First-principles data

## chromium vanadate (CrVO₄) (C2/m)
r²SCAN+U results
formation energy from the elements: -2.33 eV per atom